Computed values

interface diffusion of Hf along the Cu(111)‖3C-SiC(111) coincidence interface (Si-terminated 3C-SiC), 13:9 lattice match, 13.9° rotation, strains of -1.4% and -1.4% in SiC
functional: DFT-PBEsol
remark: the same calculation in r2SCAN missed its lab check; an idealized interface
vacancy-mediated migration barrier of substitutional Hf on Cu sites along [-101], as an Hf–vacancy pair: 1.34 eV
vacancy-mediated migration barrier of substitutional Hf on Cu sites along [1-21], as an Hf–vacancy pair: 1.34 eV